DFT results

perovskite KMgH3 by HSE06 => computed band gap 3.56 eV
vacancy-ordered double perovskite K2PdCl6 in Fm-3m by HSE06 => computed band gap 2.16 eV
Al3VO7 in R3m by r2SCAN, Reuss's bound at 300 K => B_R (300 K, r2SCAN) 165 GPa
Ba2Sn(BO3)2 in C2/m by r2SCAN => electron effective mass for density of states calculations 1.55 m_e, minimum directional electron effective mass 0.64 m_e, heaviest principal electron mass 2.07 m_e, energy separation to the next conduction band at the CBM 1.10 eV, valence-band DOS effective mass 3.46 m_e, lowest hole effective mass in any crystal direction 0.62 m_e